According to r2SCAN meta-GGA, Li₃O₄U (space group I4/mmm) has a formation energy of -2.81 eV per atom.
At the r2SCAN meta-GGA level, FeP4 (space group C2221) shows a formation energy of -0.33 eV per atom.